First-principles data

We ran transition-state theory on rev-vdW-DF2//r2SCAN+rVV10 on the reaction [C6H4N3]* + MoCl5 → Cl* + [C6H4N3]MoCl4 at a full inhibitor layer of benzotriazole (bound by benzotriazole + OH* → C6H4N3* + H2O; 3.6 per nm²), less one molecule per cell, on amorphous Al2O3 with 7.2 OH/nm² (1.11 nm² cell, gas at 10 Pa) (remark: not checked against measurements; from a constrained structure, not a true saddle; one patch of a glass that a learned potential made; the slab has a lower form; the true top may be higher; with estimated vibrations) and found that its log10[k(400 °C)/s⁻¹] for the adsorbed precursor state reacting is 1.3.
When an O atom (bonded to 2 In and 1 Ga at 1.82 to 2.17 Å) (the lower in coupling of 2 such) in amorphous In-Ga-Zn oxide (In:Ga:Zn = 2:1:1) (defect-free, quenched sample 5) is calculated with r2SCAN with semicore states (remark: such values missed their lab check; a learned potential made the glass), the ¹⁷O quadrupole coupling constant (C_Q) is 4.67 MHz.
When the gas-phase reaction BCl2(Me-amd) → BCl2 + Me-amd (Me-amd: N,N'-dimethylacetamidinato) is calculated with r2SCAN-D4//PBE0-D3(BJ) (remark: not checked against measurements), the bond dissociation energy at 298 K (as an enthalpy) is 478.2 kJ/mol.
When rock-salt titanium nitride in Fm-3m, no. 225 is calculated with TASK (remark: not checked against measurements), the ρ₀λ product (constant mean free path approximation) is 6.00 ×10⁻¹⁶ Ω m².
We ran ωB97M(2)//PBE0-D3(BJ) on the gas-phase reaction MoO2F2 → MoOF2 + O (remark: not checked against measurements) and found that its 298 K enthalpy of reaction is 633.6 kJ/mol.
When a single F-for-O substitution in an amorphous oxide with cation composition In:Ga:Zn = 1:2:1 (at an O site originally bonded to Ga at 1.85 Å, Zn at 1.94 Å, In at 2.27 Å) is calculated with DFT (r2SCAN) (remark: a learned potential made the glass; not checked against measurements; one site in one model; in a larger cell the conduction band may take its electrons), the charge-state transition level (+/−) under the CBM is -0.84 eV.
When Li single atom + V_S(top) in free-standing 1T-HfS2 monolayer is calculated with HSE06+rVV10 on r2SCAN+rVV10 geometries (remark: the same calculation in r2SCAN+rVV10 missed its lab check), the transition-state energy relative to the isolated atom, for passage through the sheet is -0.31 eV and the energy of the penetration transition state referenced to the adatom on the pristine sheet is 2.43 eV.
We ran DFT (r2SCAN) on vacancy-mediated migration of Sn in NiSi (nickel monosilicide) in Pnma, no. 62 (on Si's site, paired with a vacancy of Si, axes b < a < c) (remark: not checked against measurements) and found that its impurity–vacancy binding energy (positive if attractive) is 0.36 eV.
When the reaction Ru(acac)2(CO)2(g) + SiCl4(g) + 9 H2(g) → RuSi(s) + 5 C2H4(g) + 2 CO(g) + 4 HCl(g) + 4 H2O(g) (acac: acetylacetonate) is calculated with rev-vdW-DF2 (remark: this method missed its lab check, putting depositions too far uphill), the ΔE_elec of reaction is 4.63 eV, the reaction free energy at 200 °C with each gas at 1 bar is 1.38 eV, the reaction free energy at 300 °C with each gas at 1 bar is 0.56 eV and the reaction free energy at 400 °C with each gas at 1 bar is -0.23 eV.
When one O atom captured by the Mo monovacancy in AlMo3 in Pm-3n, no. 223 is calculated with RPBE on rescaled r2SCAN geometries (remark: not checked against measurements), the base-10 logarithm of the number of vacancies per host atom needed to bind half of the oxygen atoms at 100 °C is -28.9, the base-10 logarithm of the number of vacancies per host atom needed to bind half of the oxygen atoms at 400 °C is -16.3 and the base-10 logarithm of the number of vacancies per host atom needed to bind half of the oxygen atoms at 800 °C is -10.4.
When anatase TiO2 with 2 La for Ti and 1 W for Ti in 8 formula units (lowest arrangement found, stress-free, space group P1, the ideal anatase cell's axes a ≤ b) is calculated with DFT (LDA) (remark: not checked against measurements; the anatase cell is probably only metastable; the anatase cell is partly reconstructed; includes local shifts around the defects), the average polar displacement of Ti along a is 0.003 Å, the mean Ti polar displacement along the b axis is 0.183 Å, the avg. Ti polar shift ∥ c is 0.049 Å and the ionic polarization calculated from formal charges is 9.4 μC/cm2.
When the gas-phase reaction Si(OCH3)3(CH2CH2CH3) + Si(OH)2(OSiH3)2 → Si(OCH3)2(CH2CH2CH3)(OSi(OH)(OSiH3)2) + CH3OH (second reactant: a molecular model of a geminal silanol; surface modeled: silica) is calculated with ωB97X-D3(BJ), the ΔS_rxn at 298 K and 1 bar is -53.4 J/(mol K) and the ZPE correction to ΔH_rxn is 3.2 kJ/mol.